First-principles data

| compound | space group | system | functional | remark | result |
|---|---|---|---|---|---|
| freestanding Hf0.5Zr0.5O2 membrane with (111) faces and 5 cation layers, derived from the polar oIII polymorph (Pca2_1) | - | polar axis along c, alternating Hf and Zr planes, 1 NH2⁻ adsorbed on the positive surface and 1 H⁺ on the negative surface per 45 Å² cell | one-shot HSE06 on r²SCAN+rVV10 orbitals and geometries | not checked against measurements; sensitive to the arrangement of H; the k-mesh can miss a band edge | χ (bulk CBM, P⁺ surface) 1.60 eV; bulk-referenced electron affinity (negative polarization face) 1.39 eV |
| clean Ru(0001) | - | band of the C-H stretch of CH3 bonded to Ru and Si (the highest in wavenumber of 3 such; 2 modes per cell) at the reacting site before the step Cl* + SiMe3* → SiMe3Cl (earlier: SiMe3Cl dissociates at its bond to Cl), 1.0 nm² surface cell | r²SCAN+rVV10 | such values missed their lab check in r2SCAN+rVV10 | intensity-weighted average harmonic wavenumber 3022 cm⁻¹; anharmonic vibrational frequency in the Morse approximation 2892 cm⁻¹; harmonic frequency of the deuterated isotopologue (D replacing H) 2193 cm⁻¹ |
| anatase TiO2 with 1 Ca for Ti and 2 F for O in 16 formula units | - | lowest arrangement found, stress-free, space group P-4m2 | DFT-PBEsol | not checked against measurements | min. optical phonon freq. at Γ (48 atoms/cell, no NAC) 70 cm⁻¹; highest optic-mode wavenumber at the Brillouin-zone centre (cell of 48 atoms, LO–TO splitting omitted) 837 cm⁻¹ |
| amorphous Al2O3 with 7.2 OH per nm² | - | C atom (bonded to H, C and N; one of 2 alike) of intact adsorbed 1,3-dimethylimidazol-2-ylidene, coverage 0.90 per nm² | HSE06 ΔSCF on r²SCAN+rVV10 geometries | not checked against measurements; one small patch, and a learned potential made the glass; the surface is metastable, as it has a lower form | core-level C 1s binding-energy shift (relative to C bonded to H, C and N in gaseous IMe) 0.80 eV |
| HF2⁻-induced Si–O bond scission in Si(CH3)(OH)2–OH (low-k OSG cluster model) in aqueous solution | - | 3 extra explicit H2O, [etchant] = 1 M, associative pathway | ωB97M-V/SMD//B3LYP-D4 | this method missed its lab check | Eel(reactant complex) − Eel(separated reactants) -56.5 kJ mol⁻¹; TS1 electronic energy relative to infinitely separated reactants (Si-F bond forming, H transferring) -2.3 kJ mol⁻¹; ΔEel (separated reactants → INT1 adduct) -23.6 kJ mol⁻¹; relative electronic energy of TS2 (2 H transfers, separated reactants as zero) -8.9 kJ mol⁻¹; electronic energy of the addition intermediate Int2 relative to the separated-reactant asymptote -36.5 kJ mol⁻¹; electronic energy of INT3 (adduct) relative to the separated reactants -34.9 kJ mol⁻¹ |
| bare Si0.5Ge0.5(100), with buckled dimers (p(2×2)) | - | one impact of a neutral 25 eV Ar atom, incident along the normal, aimed at a point 0.1 Å from the highest Si atom, on a line that passes 0.10 Å from Si 0.9 Å below the top and 1.97 Å from Ge 3.1 Å below the top, slab at 0 K | PBEsol on r²SCAN geometries | not checked against measurements; one trajectory, not a mean | ΔE from the pre-impact slab and free projectile to the relaxed slab and everything that left it, at rest 4.19 eV |
| β-Si3N4 | P63/m | Ta on Si's site, charge +1, no free-carrier scattering, 1e20 defects/cm³, averaged over directions | HSE06 (partly with r²SCAN force constants) + T-matrix and Boltzmann transport | the same calculation in r2SCAN missed its lab check on dopants that give free carriers; the defect's scattering is probably a little low; this method makes the pure crystal's conductivity far too high | lattice thermal conductivity at room temperature with defect scattering from force-constant changes only 115 W/mK |
| 2H-aluminum nitride | - | O_N–V_N complex, charge -1, spin 1/2, about Cs symmetry, nucleus: N with 4 Al at 1.86 to 1.91 Å, 3.46 Å from the atom with the most spin, mean of 2 alike | r²SCAN on HSE06 geometries | in a test radical the isotropic part was over 25% off the all-electron value | a_iso(¹⁴N) 25.2 MHz; ¹⁴N anisotropic hyperfine constant b (A∥ = a + 2b) 2.52 MHz |